Simulation summary

Within rVV10, a neutral nitrogen monovacancy in orthorhombic AgNCO in Cmcm (cell size N_atoms = 32) (remark: doubtful: the cell isn't fully relaxed) is found to have a cell spin magnetic moment of 0.811 μB and a maximum site-projected spin moment of 0.098 μB.